First-principles data

When TiNb2O6 (C2, #5) is calculated with r2SCAN+U, the Ti 3d partial density of states at the Fermi level per eV per Ti atom is 0.35, the Nb 4d partial density of states at the Fermi level per eV per Nb atom is 0.71 and the O 2p partial density of states at the Fermi level per eV per O atom is 0.039. We ran r²SCAN on YInWO6 (P4_2nm, #102) and found that its atomic volume is 12.9 Å3/atom. When thallium chromate (C2/m, #12) is calculated with r²SCAN, the effective electron mass in the b direction is 1.1 m₀, the electron effective mass along a is 3.7 m₀ and the conduction-band effective mass normal to the (001) plane is 35 m₀. We ran r²SCAN on Rh2TiS4 (C2/m, #12) and found that its E_f is -0.91 eV per atom. When Li2MnTiO4 (I-4m2, #119) is calculated with r2SCAN+U shifted to the HSE06 gap, the refractive index perpendicular to the c axis at 589 nm is 2.48 and the refractive index along the c axis at 589 nm is 2.55. When C4H20N4O6P2Zn (P21/c) is calculated with r2SCAN+rVV10 shifted to the HSE06 gap, the 589 nm refractive index along an indicatrix axis inclined at 24° to a is 1.62, the index of refraction for b-polarized light (589 nm) is 1.65 and the n at 589 nm along the indicatrix axis 23° from the crystallographic c axis is 1.65. We ran r²SCAN on Ce2Mn2C3 (C2/m, #12) and found that its plasma frequency is 0.96 eV, its r.m.s. Fermi speed is 1.02 ×10⁵ m/s, its electrical resistivity times electron MFP is 59.6 ×10⁻¹⁶ Ω m², its smallest intraband plasma frequency is 0.81 eV, its largest intraband plasma frequency is 1.04 eV and its ρλ along the most favorable axis is 52.6 ×10⁻¹⁶ Ω m². We ran r2SCAN+rVV10 on Sr4Sb2S (Cmce, #64) and found that its effective mass of electrons along the crystallographic c axis is 0.23 m₀, its effective electron mass in the b direction is 0.53 m₀ and its electron effective mass along a is 0.97 m₀.